## Σ57 (227)[1-10] symmetric tilt grain boundary in bcc W
r2SCAN results
minimum W-W distance: 2.52 Å